* TiCoBi (No. 216), free carriers (electrons): HSE06 + spin-orbit coupling thermopower at 300 K for a doping level of 1e+18 cm⁻³ -639 μV/K, thermopower at 300 K for a doping level of 1e+19 cm⁻³ -441 μV/K, thermopower at 300 K for a doping level of 1e+20 cm⁻³ -246 μV/K, thermopower at 300 K for a doping level of 1e+21 cm⁻³ -84 μV/K
* Ba3MoO6 (No. 14), free carriers (electrons): HSE06 + spin-orbit coupling thermopower at 300 K for a doping level of 1e+18 cm⁻³ -528 μV/K, thermopower at 300 K for a doping level of 1e+19 cm⁻³ -335 μV/K, thermopower at 300 K for a doping level of 1e+20 cm⁻³ -174 μV/K, thermopower at 300 K for a doping level of 1e+21 cm⁻³ -60 μV/K
* B1 PbS, free carriers (electrons): r2SCAN + spin-orbit coupling (remark: The undoped crystal's own electrons and holes change the coefficient by 10 μV/K or more up to 10¹⁸ per cm³ at 300 K, up to 10¹⁹ at 600 K and up to 10¹⁹ at 900 K, and the second set's often at heavier doping and lower temperature too. Those values hang on the gap, and on giving electrons and holes the same relaxation time. r2SCAN usually makes a gap too narrow. HSE06 gives these bands a gap of 0.29 eV) thermopower at 300 K for a doping level of 1e+18 cm⁻³ -268 μV/K, thermopower at 300 K for a doping level of 1e+19 cm⁻³ -132 μV/K, thermopower at 300 K for a doping level of 1e+20 cm⁻³ -55 μV/K
* GaTe (No. 160), free carriers (electrons): r2SCAN + spin-orbit coupling (remark: The undoped crystal's own electrons and holes change the coefficient by 10 μV/K or more up to 10¹⁸ per cm³ at 600 K and up to 10¹⁹ at 900 K, and the second set's often at heavier doping and lower temperature too. Those values hang on the gap, and on giving electrons and holes the same relaxation time. r2SCAN usually makes a gap too narrow. HSE06 gives these bands a gap of 0.87 eV) thermopower at 300 K for a doping level of 1e+18 cm⁻³ -439 μV/K, thermopower at 300 K for a doping level of 1e+19 cm⁻³ -245 μV/K, thermopower at 300 K for a doping level of 1e+20 cm⁻³ -87 μV/K, thermopower at 300 K for a doping level of 1e+21 cm⁻³ -30 μV/K
* MgIn2Te4 (No. 82), p-type carriers: HSE06 + spin-orbit coupling thermopower at 300 K for a doping level of 1e+18 cm⁻³ 482 μV/K, thermopower at 300 K for a doping level of 1e+19 cm⁻³ 291 μV/K, thermopower at 300 K for a doping level of 1e+20 cm⁻³ 129 μV/K, thermopower at 300 K for a doping level of 1e+21 cm⁻³ 37 μV/K
* Cu4SnP10 (R3m), holes: r2SCAN + spin-orbit coupling (remark: The undoped crystal's own electrons and holes change the coefficient by 10 μV/K or more up to 10¹⁸ per cm³ at 600 K and up to 10¹⁹ at 900 K, and the second set's often at heavier doping and lower temperature too. Those values, of which some even have their sign reversed, hang on the gap, and on giving electrons and holes the same relaxation time. r2SCAN usually makes a gap too narrow. HSE06 gives these bands a gap of 1.04 eV) thermopower at 300 K for a doping level of 1e+18 cm⁻³ 466 μV/K, thermopower at 300 K for a doping level of 1e+19 cm⁻³ 292 μV/K, thermopower at 300 K for a doping level of 1e+20 cm⁻³ 204 μV/K, thermopower at 300 K for a doping level of 1e+21 cm⁻³ 89 μV/K
* sillenite-type Bi12TiO20, p-type carriers: r2SCAN + spin-orbit coupling thermopower at 300 K for a doping level of 1e+18 cm⁻³ 622 μV/K, thermopower at 300 K for a doping level of 1e+19 cm⁻³ 424 μV/K, thermopower at 300 K for a doping level of 1e+20 cm⁻³ 232 μV/K, thermopower at 300 K for a doping level of 1e+21 cm⁻³ 78 μV/K
* MgCd3S4 (No. 215), free carriers (electrons): HSE06 + spin-orbit coupling thermopower at 300 K for a doping level of 1e+18 cm⁻³ -292 μV/K, thermopower at 300 K for a doping level of 1e+19 cm⁻³ -120 μV/K, thermopower at 300 K for a doping level of 1e+20 cm⁻³ -32 μV/K